Crystal & Method & Remark & per-path rate constant for interlayer exchange down the step at 25 °C [s⁻¹] & per-path rate constant for interlayer exchange down the step at 100 °C [s⁻¹] & per-path rate constant for interlayer exchange down the step at 250 °C [s⁻¹] & per-path rate constant for interlayer exchange down the step at 400 °C [s⁻¹] \\
\hline
single Rh adatom at an A-type step on Rh(111) with Ru in every other edge site & transition-state theory on RPBE with PBEsol's prefactor & the same calculation in r2SCAN+rVV10 missed its lab check on barriers; the slab's magnetism may be an artefact; the added element's arrangement is assumed; the prefactor is assumed, and may be tenfold off & 320000 & 7.9e+06 & 3e+08 & 2.3e+09 \\
a single Cu adatom at an A step (with a square microfacet), with Ni in every second site of its edge, of Cu(111) & transition-state theory on RPBE with r²SCAN+rVV10's prefactor & the same calculation in r2SCAN+rVV10 missed its lab check on barriers; the added element's arrangement is assumed; the prefactor is assumed, and may be tenfold off & 59000 & 1.9e+06 & 1e+08 & 9.1e+08 \\